Simulation summary

Q: What does r2SCAN give for Ca2Au7Zn12 (space group P-3)?
A: The minimum Au–Zn interatomic distance is 2.60 angstrom and the minimum Ca–Au interatomic distance is 3.16 angstrom.

Q: What does r2SCAN give for L21 Rh2CuSn?
A: The Fermi-level DOS including spin-orbit effects is 0.39 per eV per atom.

Q: What does r2SCAN give for Rb2IrNb3O12 (space group R-3m)?
A: The resistivity × MFP, worst axis is 141 ×10⁻¹⁶ Ω m² and the degree of spin polarization of the current is 100 %.

Q: What does r2SCAN give for Ag5Zn2Ga2 (space group P-1)?
A: The bare Drude plasma energy is 7.07 eV, the minimum Drude plasma frequency over polarization directions is 6.50 eV, the lowest plasmon energy is 9.59 eV, the LSPR quality factor −ε′/ε″ (λ = 633 nm) is 1.2, the solar absorptance of an opaque sample is 20 % and the T_lum (film thickness 10 nm) is 21 %.

Q: What does r2SCAN give for La7Pd2Zn (space group P4/mbm)?
A: The 3d orbital population per Zn atom (occupied states) is 9.9 and the normalized first moment of the occupied Zn 3d projected density of states about EF is -7.10 eV.

Task: estimate the r2SCAN result for Ti3CO3 (space group P21/m).
Answer: bare Drude plasma energy 2.04 eV, minimum Drude plasma frequency over polarization directions 1.23 eV, lowest plasmon energy 12.45 eV, LSPR quality factor −ε′/ε″ (λ = 633 nm) 0.20, solar absorptance of an opaque sample 54 % and T_lum (film thickness 10 nm) 64 %

Task: estimate the r2SCAN result for K3La2NdO6 (space group C2/m).
Answer: minimum Nd–O interatomic distance 2.42 angstrom, minimum La–O interatomic distance 2.46 angstrom and minimum K–O interatomic distance 2.84 angstrom

Q: What does r2SCAN+rVV10 shifted to the HSE06 gap give for RbAgLaBr5 (space group C2/c)?
A: The direct absorption onset at α = 1 μm⁻¹ is 4.45 eV, the calculated onset energy in excess of the band gap Eg is 0.06 eV, the direct absorption onset at α = 10 μm⁻¹ is 4.68 eV, the linear absorption coefficient (direct transitions, 589 nm) is 0.00 per μm and the maximum theoretical PV efficiency for a 0.5-micrometer-thick absorber (direct absorption only) is 0.0 %.

Q: What does r2SCAN+rVV10 give for CsKCuCl4 (space group P21/m)?
A: The formation energy is -1.7 eV per atom.

Task: estimate the r2SCAN result for Sn-119 Mossbauer data on half-Heusler ZrPdSn.
Answer: chemical isomer shift of tin relative to SnO2 or CaSnO3 1.55 mm/s and Sn quadrupole splitting 0.00 mm/s

Task: estimate the r2SCAN+U+rVV10 shifted to the HSE06 gap result for WHCl6 (space group P-1).
Answer: calculated onset energy in excess of the band gap Eg 0.19 eV, direct absorption onset at α = 10 μm⁻¹ 2.54 eV, linear absorption coefficient (direct transitions, 589 nm) 0.98 per μm and maximum theoretical PV efficiency for a 0.5-micrometer-thick absorber (direct absorption only) 22.6 %

Task: estimate the r2SCAN result for V7Ge (space group Pm-3).
Answer: electric field gradient Vzz at Ge 0.00 ×10²¹ V/m²